First-principles data

Within r2SCAN meta-GGA, an O atom (bonded to 1 In and 2 Ga; 2.84 Å from the defect) at an O vacancy with one H 3.9 Å away (charge -1; as H on metal; the missing O was bonded to 1 In, 2 Ga and 1 Zn; the metals nearest to the vacant site are Ga at 1.8 Å, In at 2.0 Å, In at 2.2 Å, Zn at 2.5 Å and In at 3.2 Å) in amorphous multicomponent oxide with In, Ga and Zn cations in a mole ratio of 1:2:1 (remark: not checked against measurements; a learned potential made the glass; the structure isn't a minimum in HSE06; metals trap two of the electrons, and in HSE06 such forms are almost never as stable as charge +1; without the cell's charged background, about 0.2 eV higher per unit of positive charge; with the core hole its sign may differ) is found to have an initial-state O 1s binding-energy shift (relative to its element's mean in the defect-free film) of -0.23 eV and an initial-state O 1s binding-energy shift (relative to the same atom without the defect) of -0.17 eV.
N_O near the SiO2/Al0.25Ga0.75N heterointerface on the polar faces (1.3 Å into the amorphous SiO2 from interface 1, the metal face, (0001), of Al0.25Ga0.75N against SiO2, at a site bonded to 1 Ga + 2 Si) was studied in HSE06 hybrid DFT (remark: one site in one model; this method missed its lab check; includes rebonding), where its mass-weighted displacement ΔQ between the charge states (+1/0) equals 4.8 amu^½ Å.
the dissociation of adsorbed SiCl2F2 into adsorbed SiCl2F and F on Ni/Si-terminated NiSi(010) (b < a < c setting) was studied in optB88-vdW//rev-vdW-DF2 (remark: the same calculation in rev-vdW-DF2 missed its lab check; the path may rise further; only an estimate, as no saddle converged), where its activation barrier from the adsorbed reactant equals 0.83 eV and its energy of the transition state relative to the gas-phase reactant equals 0.42 eV.
Within B3LYP-D4/C-PCM, TS3 of the aqueous Si(NH2)F2-N(SiH3)2 + H2O reaction assisted by NH3 (Si–N cleavage, cluster model of SiN_x) (3 further explicit waters, etchant at 1 mol/L, associative path; at this point: H transfer) is found to have a Si-N distance (bond to the leaving group) of 1.755 Å and a magnitude of the imaginary frequency of 1066 cm-1.
Within r2SCAN ΔSCF on r2SCAN+rVV10 geometries, a Ni atom (in C3NiO3; bonded to 3 C, and to O of the surface) of the adsorbed product of the step Ni(CO)4 → Ni(CO)3* + CO on hydroxylated α-Al2O3(0001), with 15.3 bridging OH per nm² (coverage 0.73 per nm²) (remark: not checked against measurements; the product may have lower forms; less sure for a transition metal in a compound) is found to have a core-level Ni 2p3/2 binding-energy shift (relative to Ni bonded to 4 C in gaseous Ni(CO)4) of -2.55 eV, an initial-state part of the Ni 2p3/2 shift (relative to Ni bonded to 4 C in gaseous Ni(CO)4) of -1.81 eV and a final-state (screening) part of the Ni 2p3/2 shift (relative to Ni bonded to 4 C in gaseous Ni(CO)4) of -0.74 eV.
Within HSE06 (partly with r2SCAN force constants) + T-matrix and Boltzmann transport, Sb_Zr in baddeleyite (zirconium oxide) (charge +1, no free-carrier scattering, 1e20 defects/cm³) (remark: the same calculation in r2SCAN missed its lab check on dopants that give free carriers; the defect's scattering is probably a little low; the host's anharmonic force constants fit less well than usual) is found to have a mean phonon-defect scattering rate from the force-constant change alone (1.5 THz) of 1.8 ns⁻¹, a mean phonon-defect scattering rate from the force-constant change alone (2 THz) of 6.9 ns⁻¹, a mean phonon-defect scattering rate from the force-constant change alone (3 THz) of 60 ns⁻¹, a mean phonon-defect scattering rate from the force-constant change alone (4 THz) of 58 ns⁻¹ and a mean phonon-defect scattering rate from the force-constant change alone (6 THz) of 68 ns⁻¹.
an O vacancy with added F near the interface of monoclinic HfO2(001) on amorphous SiO2 (5.9 Å into the monoclinic HfO2 from interface 1) was studied in HSE06 hybrid DFT (remark: one site in one model; this method missed its lab check), where its transition level above valence band of monoclinic HfO2 (+1/0) equals 5.45 eV and its transition level above valence band of monoclinic HfO2 (0/-1) equals 5.56 eV.
Within harmonic transition-state theory on r2SCAN+rVV10//rev-vdW-DF2, the reaction Rh(cod)(Cp)* + O* → Rh(cyclo[CCHCHCHCH])(cod)* + OH* on Rh(100) (cod: 1,5-cyclooctadiene) (remark: the same calculation in rev-vdW-DF2 missed its lab check on barriers) is found to have a log10 of the forward rate constant in s⁻¹ (200 °C, per site at unit coverages) of 4.4, a log10 of the forward rate constant in s⁻¹ (300 °C, per site at unit coverages) of 5.8 and a log10 of the forward rate constant in s⁻¹ (400 °C, per site at unit coverages) of 6.8.
Within HSE06 hybrid DFT, the Mn_Ga–Ca_Ga complex in wurtzite gallium mononitride (charge -1, spin 2, about Cs symmetry, nucleus: Ga with 4 N at 1.94 to 1.95 Å, 3.14 Å from the atom with the most spin, mean of 2 alike) (remark: the isotropic part lacks core polarization) is found to have an isotropic ⁶⁹Ga hyperfine coupling a of 13.5 MHz and an axial ⁶⁹Ga hyperfine coupling b (A∥ = a + 2b) of 0.87 MHz.
The band of the antisymmetric Mo-C stretch of C bonded to Co, three Mo and O (the higher in wavenumber of 2 such; one mode per cell) at the reacting site after the step CoCp(CO)2 → Co(C5H5)(CO)* + CO* on bare Mo(110) (1.1 nm² cell) was studied in r2SCAN+rVV10 (remark: the product may have lower forms), where its mean length of the stretching bonds equals 2.126 Å, its Cartesian force constant between the bond's two atoms (along the bond) equals 5.4 eV/Å² and its share of the named motion in the band equals 36 %.
Within PBE0-D3(BJ)//ωB97X-D3(BJ), the reactant adduct in the vapor-phase protolysis step NbH3F2 + H2 → NbH4F + HF (singlet) (remark: not checked against measurements) is found to have an enthalpy at 298 K relative to the separated reactants of -4.7 kJ/mol.
Within rev-vdW-DF2, NH3 on TaSi2(10-12) with Si termination and an N precoverage of 7.9 per nm² (1.53 nm² cell) (remark: the surface itself rearranges; the search may have missed a lower arrangement of the layer; may include a further rebuilding of the surface) is found to have a shortest bond from adsorbate N to surface Si of 1.89 Å and a longest N-H bond length within the adsorbate of 1.09 Å.